LiVCl$_{4}$ [P-1, #2] was studied in hybrid DFT (HSE06), where its sizes of the largest moments within atomic spheres (V) equals 1.73 μB.
MnFe7(PO4)8 [Pm] was studied in hybrid DFT (HSE06), where its sizes of the largest moments within atomic spheres (Fe) equals 4.02 μB and its sizes of the largest moments within atomic spheres (Mn) equals 3.28 μB.
Within hybrid DFT (HSE06), SrCoO$_{3}$ [Pna2$_{1}$, #33] is found to have a sizes of the largest moments within atomic spheres (Co) of 0.96 μB. In the lab, SrCoO3 (cubic perovskite, Pm-3m) shows an ordered moment of 2.5 μB (single crystal, for Co, high-pressure synthesis).
Within hybrid DFT (HSE06), Tl$_{3}$Cu$_{2}$MgF$_{9}$ [P4/mmm, #123] is found to have a sizes of the largest moments within atomic spheres (Cu) of 0.87 μB.